First-principles data

monoclinic HfO2, gold on the hafnium site
functional: r2SCAN with HSE06 band edges
remark: spin-orbit coupling matters here, and is left out; less sure for a partly filled d or f shell; the host's gap may be too narrow
(+1/-1) charge transition level above the VBM: 1.45 eV
(+1/-1) charge transition level below the CBM: 4.23 eV

reaction Ir(cyclo[CCH2CH2CHCHCH2CH2CH])(MeCp)* → Ir(MeCp)* + cyclo[CCH2CH2CHCHCH2CH2CH]* on Ir(211)
functional: harmonic transition-state theory on optB88-vdW//rev-vdW-DF2
remark: the same calculation in rev-vdW-DF2 missed its lab check on barriers
log₁₀ of the forward rate constant k_f (s⁻¹) at 200 °C: 12.3
log₁₀ of the forward rate constant k_f (s⁻¹) at 300 °C: 12.3
log₁₀ of the forward rate constant k_f (s⁻¹) at 400 °C: 12.4
log10 of the reverse rate constant in s⁻¹ at 300 °C, per site at unit coverages: 7.7

gaseous InMe2Br⁺, doublet, cation of: bromodimethylindium
functional: ωB97X-D3(BJ)
highest Hirshfeld spin population among the methyl ligands: 0.73
Hirshfeld atomic spin population of bromine: 0.06

the reaction CHCHC(C)O* → CCHC(C)O* + H* on Ru(10-15)
functional: rev-vdW-DF2
remark: not checked against measurements
energy of reaction with all species adsorbed separately: -0.36 eV

the reaction BH2I* → BH2* + I* on Mo(111)
functional: harmonic transition-state theory on RPBE//rev-vdW-DF2
remark: no saddle was found on the path; a reactant or product has no intact minimum
log10 of the reverse rate constant in s⁻¹ at 300 °C, per site at unit coverages: -16.3

gas-phase reaction Zr(NMe2)3(OiPr) → Zr(NMe2)3(OH) + propene
functional: ωB97M-V//PBE0-D3(BJ)
remark: not checked against measurements
molar enthalpy of reaction, Δ_rH_m, at 298 K: 69.1 kJ mol⁻¹
reaction Gibbs free energy at 298 K and 1 bar: 11 kJ mol⁻¹
reaction Gibbs free energy at 500 K and 1 bar: -32 kJ mol⁻¹
reaction Gibbs free energy at 700 K and 1 bar: -74 kJ mol⁻¹

tin in place of an tantalum atom in amorphous Ta4N5, averaged over sites
functional: PBEsol on r2SCAN geometries
remark: not checked against measurements; a learned potential made the glass; only 1 site gave a value; sites were chosen for an easy hop of the host's atom
vacancy-hop activation energy relative to Ta self-diffusion (migration barrier difference minus binding energy): -0.88 eV

ordered Si0.5Ge0.5 (#216), knocked-on germanium atom, [1 0.08 0.09] recoil in a 144-atom cell at 0 K, 4-fold Si coordination, launched 55° from the vector to a bonded neighbour, initial line of flight passing 1.4 Å from the Si atom 4.4 Å ahead
functional: r2SCAN molecular dynamics
maximum excursion d_max of the primary knock-on atom (PKA) following a recoil of 6.91 eV: 1.69 Å
maximum excursion d_max of the primary knock-on atom (PKA) following a recoil of 8.29 eV: 2.09 Å
maximum excursion d_max of the primary knock-on atom (PKA) following a recoil of 9.95 eV: 2.62 Å
maximum excursion d_max of the primary knock-on atom (PKA) following a recoil of 11.9 eV: 3.13 Å
maximum excursion d_max of the primary knock-on atom (PKA) following a recoil of 14.3 eV: 3.51 Å
maximum excursion d_max of the primary knock-on atom (PKA) following a recoil of 17.2 eV: 3.76 Å

amorphous hydrogenated silicon carbonitride (a-SiCN:H) containing 39 at.% hydrogen (Si36N22C28H54 model), reaction Si-N + H2 → Si-H + H-N of one molecule with one Si-N bond, one representative 1.77 Å bond, attacked Si coordinated by 1 N and 3 C, leaving N by 3 Si at 113° and 119° to that bond
functional: r2SCAN+rVV10
remark: the glass is a bond-switching model; the highest of 2 saddles
calculated HOMO–LUMO gap of the transition-state cell at Γ: 3.70 eV

zinc-blende AlAs, oxygen on the arsenic site, off-centre O configuration, q = +1, n_def = 1 × 10^20 cm^-3, phonon–electron scattering omitted
functional: r2SCAN + T-matrix and Boltzmann transport
remark: this method missed its lab check on dopants that give free carriers; the defect's scattering is probably a little low
mean defect scattering rate of 0.5 THz phonons: 0.038 ns⁻¹
mean defect scattering rate of 1 THz phonons: 0.71 ns⁻¹
mean defect scattering rate of 1.5 THz phonons: 4.9 ns⁻¹
mean defect scattering rate of 2 THz phonons: 28 ns⁻¹
mean defect scattering rate of 3 THz phonons: 76 ns⁻¹
mean defect scattering rate of 4 THz phonons: 110 ns⁻¹

amorphous In-Ga oxide (In:Ga = 1:1), O atom (bonded to 2 In and 1 Ga at 1.91 to 2.12 Å), defect-free, quenched sample 2
functional: LAK on r2SCAN geometries
remark: such values missed their lab check; a learned potential made the glass
¹⁷O NMR quadrupolar coupling parameter C_Q: 5.43 MHz

1L-WS2/1L-MoS2/1L-WS2 (AbA CaC AbA), stacking written from the bottom layer up, anion sites capitalized, lattice mismatch fully accommodated by strain
functional: r2SCAN+rVV10
remark: not checked against measurements
lattice constant a: 3.173 Å
in-plane strain ε_xx = ε_yy of the WS2 layer: -0.02 %
in-plane strain ε_xx = ε_yy of the MoS2 layer: 0.05 %
interlayer binding energy per interface: 21.96 meV/Å^2
electrostatic potential offset between vacuum plateaus (top minus bottom): 0.0 mV
out-of-plane 2D polarization (positive upward): 0.000 pC/m